DFT results

| Crystal | Space group | Theory | Result |
|---|---|---|---|
| monoclinic C10H9ClN2O4 | Pc, No. 7 | r2SCAN+rVV10 | density of states effective mass for electrons 12 m_0; CB effective density of states at room temperature 1e+21 cm^-3; energy difference between the first and second conduction bands 0.00 eV; hole eff. mass 3.0 m_0; density of states effective mass of holes 4.9 m_0; N_v at room temperature 2.7e+20 cm^-3 |
| monoclinic V2LiO2F3 | Cc, No. 9 | r2SCAN+U | density of states effective mass for electrons 9.2 m_0; CB effective density of states at room temperature 7e+20 cm^-3; ΔE to next CB (same spin) 0.10 eV; hole eff. mass 12 m_0; density of states effective mass of holes 24 m_0; N_v at room temperature 2.9e+21 cm^-3 |
| monoclinic C3H12Li2N6O7S | C2/c, No. 15 | r2SCAN+rVV10 | density of states effective mass for electrons 1.9 m_0; CB effective density of states at room temperature 6.6e+19 cm^-3; energy difference between the first and second conduction bands 0.08 eV; hole eff. mass 7.1 m_0; density of states effective mass of holes 11 m_0; N_v at room temperature 9.2e+20 cm^-3 |
| trigonal NpPbNaCl6 | P-31c, No. 163 | r2SCAN+rVV10 | density of states effective mass for electrons 18 m_0; CB effective density of states at room temperature 1.9e+21 cm^-3; ΔE to next CB (same spin) 0.00 eV; density of states effective mass of holes 20 m_0; N_v at room temperature 2.3e+21 cm^-3; E(VB) − E(VB−1) in the spin channel of the valence-band maximum 0.00 eV |
| monoclinic sodium permanganate (NaMnO4) | P21/c, No. 14 | r²SCAN | density of states effective mass for electrons 5.1 m_0; CB effective density of states at room temperature 2.9e+20 cm^-3; energy difference between the first and second conduction bands 0.00 eV; hole eff. mass 14 m_0; density of states effective mass of holes 15 m_0; N_v at room temperature 1.5e+21 cm^-3 |
| monoclinic IrAuS4 | P2/m, No. 10 | r²SCAN | density of states effective mass for electrons 2.0 m_0; CB effective density of states at room temperature 7.3e+19 cm^-3; energy difference between the first and second conduction bands 1.00 eV; hole eff. mass 0.78 m_0; density of states effective mass of holes 0.89 m_0; N_v at room temperature 2.1e+19 cm^-3 |
| C12H16N6O2 | C2/c | r2SCAN+rVV10 | density of states effective mass for electrons 7.4 m_0; CB effective density of states at room temperature 5.1e+20 cm^-3; energy difference between the first and second conduction bands 0.04 eV; hole eff. mass 4.7 m_0; density of states effective mass of holes 7.4 m_0; N_v at room temperature 5e+20 cm^-3 |
| monoclinic Rh2PdNa2Se6 | C2/m, No. 12 | r²SCAN | density of states effective mass for electrons 1.2 m_0; CB effective density of states at room temperature 3.4e+19 cm^-3; energy difference between the first and second conduction bands 0.31 eV; hole eff. mass 1.3 m_0; density of states effective mass of holes 1.9 m_0; N_v at room temperature 6.4e+19 cm^-3 |
| monoclinic C24H10N2Na2O18Zn4 | C2/m, No. 12 | r2SCAN+rVV10 | density of states effective mass for electrons 10 m_0; CB effective density of states at room temperature 8.3e+20 cm^-3; energy difference between the first and second conduction bands 0.24 eV; hole eff. mass 22 m_0; density of states effective mass of holes 13 m_0; N_v at room temperature 1.1e+21 cm^-3 |
| triclinic Pr3CBr5 | P-1, No. 2 | r2SCAN+rVV10 | density of states effective mass for electrons 3.1 m_0; CB effective density of states at room temperature 1.4e+20 cm^-3; energy difference between the first and second conduction bands 0.52 eV; hole eff. mass 0.94 m_0; density of states effective mass of holes 1.7 m_0; N_v at room temperature 5.6e+19 cm^-3 |
| Lu(ClO4)3·3H2O | P-1 | r2SCAN+rVV10 | density of states effective mass for electrons 0.63 m_0; CB effective density of states at room temperature 1.3e+19 cm^-3; energy difference between the first and second conduction bands 0.27 eV; density of states effective mass of holes 18 m_0; N_v at room temperature 2e+21 cm^-3; valence-band separation E_v1 − E_v2 0.00 eV |
| monoclinic VAcRbS4 | P21/m, No. 11 | r2SCAN+rVV10 | density of states effective mass for electrons 9.1 m_0; CB effective density of states at room temperature 6.9e+20 cm^-3; ΔE to next CB (same spin) 0.00 eV; hole eff. mass 5.2 m_0; density of states effective mass of holes 5.3 m_0; N_v at room temperature 3e+20 cm^-3 |